DFT results

Q: What does r2SCAN on r2SCAN+rVV10 geometries give for a surface Si atom (bonded to 3 Si, and to Al of the adsorbate; 0.1 Å below the adsorbate-free surface's top heavy atom; one of 2 alike) beside reacted AlMe3 (split into C2H6Al (on Si) and CH3 (on Si)) on clean Si(100)-p(2×2) with buckled dimers (0.85 nm⁻² coverage) (remark: other products may be lower)?
A: The ground-state Bader charge of Si is -0.30 e, the net Bader charge of the core-ionized silicon atom, core-hole charge included is -1.42 e and the max–min spread in initial-state Si 2p3/2 chemical shifts among like atoms is 0.28 eV.

Task: estimate the r2SCAN on r2SCAN+rVV10 geometries result for a Si atom (in C4H12NO3Si; bonded to N and 2 C, and to O of the surface) of the adsorbed product of the step O-SiMe2(NMe2)* + O3 → O-SiMe(NMe2)(CH2-OOOH)* (earlier: SiMe2(NMe2)2 binds at O-H and loses NMe2 as HNMe2) on α-cristobalite SiO2 (101) with silanol number αOH = 4.9 nm⁻² (single silanols) (0.61 nm⁻² coverage) (remark: the product may have lower forms).
Answer: ground-state Bader charge of Si 2.98 e, net Bader charge of the core-ionized silicon atom, core-hole charge included 2.49 e and Bader electrons gained by the adsorbate upon core-hole creation (overestimates the charge transfer) 0.21